First-principles data

According to ωB97X-D3(BJ), gaseous Ir(hfac)(C2H4)⁺ (doublet, cation of: (ethylene)(hexafluoroacetylacetonato)iridium) has a Hirshfeld charge of the iridium atom of 0.62 e, a Hirshfeld charge on the hexafluoroacetylacetonato ligand of 0.12 e, a total Hirshfeld charge of the C2H4 fragment of 0.26 e, a Hirshfeld ρs(Ir) of 0.96, a Hirshfeld spin population on the hexafluoroacetylacetonato ligand of 0.02 and a Hirshfeld spin population on the ethylene ligand of 0.02.